N2H4* → NH2NH* + H* on Mo(110) precovered with 1.8 CH2CHCHCH2/nm², 1.12 nm² of surface per periodic cell / harmonic transition-state theory on rev-vdW-DF2 (remark: this method missed its lab check on clean surfaces' barriers; the layer has a lower arrangement that the search missed; any barrier to entering the layer is left out) / log10 of the reaction probability per collision from the gas (300 °C, if the layer doesn't block it) 0.0
Rh(acac)(CO)2(a) → Rh(CH3C(O)CHC(CH2)O)(CO)2(a) + H(a) over Rh(211) with 7.9 nm⁻² of preadsorbed O, 1.78 nm² cell, acac: acetylacetonate / harmonic transition-state theory on optB88-vdW//rev-vdW-DF2 (remark: the same calculation in rev-vdW-DF2 missed its lab check on clean surfaces' barriers; the layer rearranges into a higher form than its reference, and a lower one may exist; may be too fast, as any rise to the separated fragments isn't counted) / log10 of the reaction probability per collision from the gas (300 °C, if the layer doesn't block it) -0.8
CH3OH(ads) → CH2OH(ads) + H(ads) on Ru(0001) with 0.6 nm⁻² of preadsorbed para-cymene, 1.59 nm² cell, cymene: p-cymene / harmonic transition-state theory on RPBE//rev-vdW-DF2 (remark: any barrier to entering the layer is left out) / log10 of the reaction probability per collision from the gas (300 °C, if the layer doesn't block it) -10.9